{"compound": "the gas-phase ion-pair formation e⁻ + Si2Br6 → SiBr3⁺ + SiBr3⁻ + e⁻", "system": "parent molecule: hexabromodisilane", "method": "CCSD(T)//ωB97X-D3(BJ)", "remark": "not checked against measurements", "thermochemical threshold at 0 K [eV]": 7.67}
{"compound": "ZrSiO4", "space_group": "I41/amd", "system": "nitrogen-vacancy pair (N(O)–V(O)), charge +2, spin 1/2, about Cs symmetry, nucleus: Zr with 6 O at 2.01 to 2.22 Å and 1 N at 2.28 Å, 2.28 Å from the atom with the most spin", "method": "HSE06", "remark": "the isotropic part is numerically unsure by about 3 MHz; the isotropic part lacks core polarization", "⁹¹Zr Fermi contact term A_iso [MHz]": 10.1}
{"compound": "solid In2(C4H11OSi)2(CH2SiMe3)4 (C4H11OSi has SMILES C[Si](C)(C)C[O-], CH2SiMe3 has SMILES C[Si](C)(C)[CH2-])", "system": "molecular crystal, space group P-1, 2 formula units per primitive cell, hypothetical packing copied from the Ga analogue", "method": "r2SCAN-D4//rev-vdW-DF2", "remark": "the same calculation in rev-vdW-DF2 missed its lab check on differences between like compounds; melting and decomposition are ignored; this method overstates metal-organics' vapor pressures, on average over tenfold; a very soft mode may overstate the entropy and pressure", "decimal logarithm of the saturated vapour pressure in Pa at 25 °C": -3.3, "decimal logarithm of the saturated vapour pressure in Pa at 125 °C": 2.9, "decimal logarithm of the saturated vapour pressure in Pa at 175 °C": 4.9, "decimal logarithm of the saturated vapour pressure in Pa at 225 °C": 6.5, "equilibrium sublimation temperature at p = 1 Torr [K]": 383}
{"compound": "the reaction Mo(CH2CHCH2)Cp(CO)2* → Mo(CH2CCH2)Cp(CO)2* + H* on Mo(321) precovered with 10.8 NH per nm²", "system": "1.67 nm² cell", "method": "harmonic transition-state theory on rev-vdW-DF2", "remark": "this method missed its lab check on clean surfaces' barriers; may be too fast, as any rise to the separated fragments isn't counted", "log10 of the reactive sticking coefficient at 300 °C, neglecting site blocking by the layer": -8.3}